| crystal | space group | system | method | remark | result | lab value |
|---|---|---|---|---|---|---|
| (10-10) AuAg surface | R-3m | t_film = 5.9 Å | PBE | - | work function 4.75 eV | - |
| hexagonal Na3P | P63/mmc | (0001) surface, 17.7 Å film | MACE-MPA-0 (machine-learned potential) | - | surface energy 0.35 J/m² | - |
| HfZrN2 | P-6m2 | - | PBEsol | - | density of states within about 0.4 eV of the Fermi level 0.262 states/eV per atom | - |
| CdZnNCl | R3m | - | MACE-MPA-0 (machine-learned potential) | - | volume 19.5 Å³ per atom | - |
| (101) SrCo2As2 surface | I4/mmm | t_film = 3.8 Å | AM05 | - | density of states within about 0.2 eV of the Fermi level 0.943 states/eV per atom; spin polarisation near the Fermi level -59.67 %; largest spin moment on one atom 0.837 μB | - |
| Mo4S3Te5 | Pm | - | SevenNet-l3i5 (machine-learned potential) | doubtful: it includes the strain energy of another functional's geometry | formation energy -0.37 eV per atom | - |
| Ga3PO7 | R3m | neutral interstitial O (O_i), 33-atom supercell | PBE | - | theoretical widest gap near the Fermi level 2.446 eV; theoretical gap between filled and empty levels 2.446 eV | - |
| Mg2CdHgTe4 | Pm | neutral Te-on-Hg antisite, 32-atom cell, from the pure elements | WC | doubtful: it includes the strain energy of another functional's geometry | formation energy 1.66 eV | - |
| PdNiSi2 | P21/m | neutral interstitial Ni (Ni_i), 32-atom supercell | r2SCAN | - | density of states within about 0.4 eV of the Fermi level 0.303 states/eV per atom | - |
| Ga3Te2Se | Cm | - | PBE+D3(BJ) | - | formation energy -0.39 eV per atom | - |
| stannite-type copper zinc tin sulfide | - | P-for-S substitution (P_S), site fraction 1/16 | PBE | - | theoretical gap between filled and empty levels 0.000 eV | - |
| BiSb3Se3Te3 | Pm | - | PBE+D3(BJ) | - | volume 29.3 Å³ per atom | - |
| MnReSb8 | P1 | - | MACE-MPA-0 (machine-learned potential) | - | elastic Debye temperature 211.5 K | - |
| chalcopyrite ZnSnAs2 | I-42d | - | MACE-MPA-0+D3(BJ) (machine-learned potential) | - | formation energy -0.15 eV per atom | formation enthalpy = -58.6 kJ/mol |
| CaZnC2O6 | R-3 | B-for-C substitution (B_C), site fraction 1/8 | PW91 | doubtful: it includes the strain energy of another functional's geometry | substitution energy -0.80 eV | - |
| CuSnO2 | P4mm | isolated sheet, number of layers: 3 | PBE+D3(BJ) | - | mean distance to the nearest neighbour 2.028 Å; height between the outermost atoms 9.973 Å; mean spacing of the layers 4.221 Å | - |
| (11-20) Ga2AlSb3 surface | P3m1 | t_film = 4.4 Å | HSE06@PBE | - | electron affinity 3.59 eV | - |
| AlF3 (aluminium fluoride) | Pm-3m | neutral Al vacancy (V_Al), 32-atom supercell | LDA | - | net spin moment of the cell 3 μB; largest spin moment on one atom 0.441 μB | - |
| (100) CdZn4Se5 surface | I-4m2 | t_film = 6.0 Å | LDA | - | ionization potential 5.69 eV | - |
| (100) monoclinic InGaO3 surface | C2/m | t_film = 6.4 Å | PBE | doubtful: it includes the strain energy of another functional's geometry | surface energy 0.44 J/m² | - |
| WMoSe4 | Pmma | sheet, 3 layers | PBE+D3(BJ) | - | electron affinity 3.97 eV | - |
| WGe | P213 | - | revTPSS | - | density of states within about 0.4 eV of the Fermi level 0.599 states/eV per atom | - |
| (010) HfWO4 surface | Cmmm | t_film = 6.9 Å | PBE | doubtful: it includes the strain energy of another functional's geometry | surface energy 0.85 J/m² | - |
| GaS (gallium(II) sulfide) | R3m | isolated sheet, 1 layer thick | r2SCAN+D3(BJ) | - | electron affinity 3.69 eV | - |